compound & case & functional & mean Bader charge of O [e] \\
\hline
Hf$_{0.5}$Zr$_{0.5}$O$_{2}$, polar orthorhombic Pca21 structure, O sublattice 1.56% vacant with no charge compensation & (111) film, -2% biaxial strain, one Hf$_{16}$Zr$_{16}$O$_{63}$ SQS & r2SCAN+rVV10 & -1.35 \\